First-principles data

HfNF (space group P21/c)
functional: r2SCAN
energy given off on taking up solid Cu: 0.00 eV per Cu atom
mass that the first step takes up as Cu: 0.0 %

gallium titanium oxide (Ga4Ti5O16) (space group C2/m)
functional: r2SCAN
energy given off on taking up solid Cu: 0.00 eV per Cu atom
mass that the first step takes up as Cu: 0.0 %